crystal, space group, case, functional, remark, result
A-type La2O3, -, "boron-vacancy pair (B(La)–V(La)), in the lowest form on its migration path", HSE, a rival form or path lies close; not checked against measurements, "lowest principal value of the elastic dipole (positive if it expands the crystal) (charge -3, Fermi level at the valence band top) 3.0 eV; middle principal value of the elastic dipole (positive if it expands the crystal) (charge -3, Fermi level at the valence band top) 12.8 eV; highest principal value of the elastic dipole (positive if it expands the crystal) (charge -3, Fermi level at the valence band top) 18.7 eV"
4H-SiC, P6_3mc, "manganese-for-silicon substitution, in its lowest form at each charge", HSE, not checked against measurements, "lowest principal value of the elastic dipole (positive if it expands the crystal) (charge -1, Fermi level at the valence band top) 4.3 eV; middle principal value of the elastic dipole (positive if it expands the crystal) (charge -1, Fermi level at the valence band top) 9.3 eV; highest principal value of the elastic dipole (positive if it expands the crystal) (charge -1, Fermi level at the valence band top) 9.3 eV"
beta-Si3N4, P6_3/m, "carbon-for-silicon substitution, in its lowest form at each charge", r²SCAN, not checked against measurements, lowest principal value of the elastic dipole (positive if it expands the crystal) (charge 0) -18.4 eV; middle principal value of the elastic dipole (positive if it expands the crystal) (charge 0) -18.0 eV; highest principal value of the elastic dipole (positive if it expands the crystal) (charge 0) -16.0 eV
quartz (SiO2), P3_221, "selenium-for-oxygen substitution, in its lowest form at each charge", DD-r2SCAN, the supercell may bias an open shell's anisotropy; not checked against measurements, "lowest principal value of the elastic dipole (positive if it expands the crystal) (charge +1, Fermi level at the valence band top) 1.0 eV; middle principal value of the elastic dipole (positive if it expands the crystal) (charge +1, Fermi level at the valence band top) 3.0 eV; highest principal value of the elastic dipole (positive if it expands the crystal) (charge +1, Fermi level at the valence band top) 10.3 eV"
rutile GeO2, P4_2/mnm, "vacancy-vacancy pair (V(Ge)–V(O)), in its lowest form at each charge", r²SCAN, not checked against measurements, "lowest principal value of the elastic dipole (positive if it expands the crystal) (charge -2, Fermi level at the valence band top) 1.9 eV; middle principal value of the elastic dipole (positive if it expands the crystal) (charge -2, Fermi level at the valence band top) 7.3 eV; highest principal value of the elastic dipole (positive if it expands the crystal) (charge -2, Fermi level at the valence band top) 16.2 eV"
wurtzite AlN, -, "zinc-vacancy pair (Zn(Al)–V(N)), in its lowest form at each charge", r²SCAN, not checked against measurements, lowest principal value of the elastic dipole (positive if it expands the crystal) (charge 0) -0.8 eV; middle principal value of the elastic dipole (positive if it expands the crystal) (charge 0) 1.2 eV; highest principal value of the elastic dipole (positive if it expands the crystal) (charge 0) 2.1 eV
beta-Ga2O3, C2/m, "interstitial Cl, in the lowest form on its migration path", HSE, a rival form or path lies close; not checked against measurements, "lowest principal value of the elastic dipole (positive if it expands the crystal) (charge -1, Fermi level at the valence band top) 15.0 eV; middle principal value of the elastic dipole (positive if it expands the crystal) (charge -1, Fermi level at the valence band top) 19.2 eV; highest principal value of the elastic dipole (positive if it expands the crystal) (charge -1, Fermi level at the valence band top) 24.4 eV"
diamond cubic Si, Fd-3m, "boron-tellurium pair (B(Si)–Te(Si)), in its lowest form at each charge", HSE, -, lowest principal value of the elastic dipole (positive if it expands the crystal) (charge 0) -3.8 eV; middle principal value of the elastic dipole (positive if it expands the crystal) (charge 0) -3.8 eV; highest principal value of the elastic dipole (positive if it expands the crystal) (charge 0) -2.0 eV
C, Fd-3m, "vacancy of C next to a vacancy of C, in its lowest form at each charge", r²SCAN, the spin is unsure, lowest principal value of the elastic dipole (positive if it expands the crystal) (charge 0) -12.3 eV; middle principal value of the elastic dipole (positive if it expands the crystal) (charge 0) 2.1 eV; highest principal value of the elastic dipole (positive if it expands the crystal) (charge 0) 9.9 eV
α-Al2O3, -, "fluorine-magnesium pair (F(O)–Mg(Al)), in its lowest form at each charge", DD-r2SCAN, the supercell may bias an open shell's anisotropy; not checked against measurements, "lowest principal value of the elastic dipole (positive if it expands the crystal) (charge +1, Fermi level at the valence band top) 6.8 eV; middle principal value of the elastic dipole (positive if it expands the crystal) (charge +1, Fermi level at the valence band top) 8.9 eV; highest principal value of the elastic dipole (positive if it expands the crystal) (charge +1, Fermi level at the valence band top) 14.7 eV"
C-type Y2O3, -, "fluorine-fluorine pair (F(O)–F(O)), in its lowest form at each charge", HSE, the supercell may bias an open shell's anisotropy; not checked against measurements, "lowest principal value of the elastic dipole (positive if it expands the crystal) (charge -1, Fermi level at the valence band top) 8.0 eV; middle principal value of the elastic dipole (positive if it expands the crystal) (charge -1, Fermi level at the valence band top) 9.9 eV; highest principal value of the elastic dipole (positive if it expands the crystal) (charge -1, Fermi level at the valence band top) 11.3 eV"
wurtzite GaN, -, "interstitial ruthenium atom, in its lowest form at each charge", DD-r2SCAN, not checked against measurements, "lowest principal value of the elastic dipole (positive if it expands the crystal) (charge +2, Fermi level at the valence band top) 8.0 eV; middle principal value of the elastic dipole (positive if it expands the crystal) (charge +2, Fermi level at the valence band top) 21.9 eV; highest principal value of the elastic dipole (positive if it expands the crystal) (charge +2, Fermi level at the valence band top) 21.9 eV"
InGaZnO4 (indium gallium zinc oxide), P2/m, "nitrogen-vacancy pair (N(O)–V(O)), with its cations ordered, in its lowest form at each charge", DD-r2SCAN, not checked against measurements, "lowest principal value of the elastic dipole (positive if it expands the crystal) (charge +1, Fermi level at the valence band top) 1.4 eV; middle principal value of the elastic dipole (positive if it expands the crystal) (charge +1, Fermi level at the valence band top) 2.0 eV; highest principal value of the elastic dipole (positive if it expands the crystal) (charge +1, Fermi level at the valence band top) 8.8 eV"
tetragonal rutile SnO2, -, "yttrium-for-tin substitution, in its lowest form at each charge", HSE, the supercell may bias an open shell's anisotropy; not checked against measurements, lowest principal value of the elastic dipole (positive if it expands the crystal) (charge 0) 12.1 eV; middle principal value of the elastic dipole (positive if it expands the crystal) (charge 0) 14.1 eV; highest principal value of the elastic dipole (positive if it expands the crystal) (charge 0) 17.2 eV
Rh, Fm-3m, "manganese-vacancy pair (Mn(Rh)–V(Rh)), in the lowest form on its migration path", RPBE, a rival form or path lies close; the same calculation in PBEsol missed its lab check, lowest principal value of the elastic dipole (positive if it expands the crystal) -8.1 eV; middle principal value of the elastic dipole (positive if it expands the crystal) -7.8 eV; highest principal value of the elastic dipole (positive if it expands the crystal) -7.7 eV
monoclinic ZrO2, -, "gold-for-zirconium substitution, in its lowest form at each charge", HSE, not checked against measurements, "lowest principal value of the elastic dipole (positive if it expands the crystal) (charge -1, Fermi level at the valence band top) 0.5 eV; middle principal value of the elastic dipole (positive if it expands the crystal) (charge -1, Fermi level at the valence band top) 6.1 eV; highest principal value of the elastic dipole (positive if it expands the crystal) (charge -1, Fermi level at the valence band top) 12.5 eV"